First-principles data

compound, space group, case, theory, remark, surface energy [J/m2], experimental value
Ge2SiC (11-20), R3m, 5.3 Å thick, DFT (LDA), -, 0.9, -
ScH2Cl, P6/mmm, "(11-20) surface, 7.1 Å film", DFT-PBE, -, 0.4, -
t-HfO2 (1 0 1), -, 11.7 Å thick, rSCAN, doubtful: it includes the strain energy of another functional's geometry, 1.3, -
lithium iron phosphide LiFeP, P4/nmm, "(1 0 0) face, 7.3 Å thick", PET-OMat-S (machine-learned potential), -, 1.5, -
indium aluminum phosphide InAlP2, P-4m2, "(1 0 0) face, 6.0 Å thick", optB86b-vdW, doubtful: it includes the strain energy of another functional's geometry, 1.0, -
Hf2CSi, Pmn21, "(100) surface, 9.6 Å film", DFT-PBEsol, -, 2.2, -
Ti-Nb-Ru-Al compound TiNbRu4Al2, R-3m, "(10-10) face, 3.7 Å thick", DFT-PBEsol, -, 3.0, -
CrB-type ZrNi (0 0 1), -, 8.0 Å thick, DFT-PBEsol, -, 2.1, -
rock salt YBi (1 1 0), -, 11.0 Å thick, DFT (LDA), doubtful: it includes the strain energy of another functional's geometry, 1.2, -
In2PSb (11-20), R3m, 8.9 Å thick, DFT-PBE, -, 0.4, -
HfZrN, Pmn21, "(100) surface, 8.2 Å film", DFT-PBE, -, 2.3, -
aluminum nitride AlN, -, "(10-10) face, 8.1 Å thick", PET-MAD-S 1.6 (machine-learned potential), -, 2.3, -
TiGeO4, Cmmm, "(010) surface, 9.8 Å film", DFT-r2SCAN, -, 1.3, -
hafnium cobalt nickel silicide Hf2CoNi3Si4, Cm, "(0 1 0) face, 3.7 Å thick", DFT-PBEsol, "doubtful: the cells may differ in a second way, such as a distortion that only some of them made, so their differences needn't come from the stated change", 2.3, -
Al-Mn-Cu compound Al2MnCu, P4/mmm, "(1 1 0) face, 4.0 Å thick", optB88-vdW, doubtful: it includes the strain energy of another functional's geometry, 1.7, -
alpha-Zr, P63/mmc, "(0001) surface, 15.4 Å film", DFT-PBE, -, 1.6, "Zr (α (hcp), P63/mmc): mean surface energy = 1.9 J/m²"